DFT results

non-crystalline InGaZnO4, O atom (bonded to 1 In, 1 Ga and 2 Zn at 1.85 to 2.36 Å), sample 4, generated by quenching, no defect introduced by LAK on r²SCAN geometries (remark: such values missed their lab check; a learned potential made the glass) => ¹⁷O QCC (C_Q) -3.07 MHz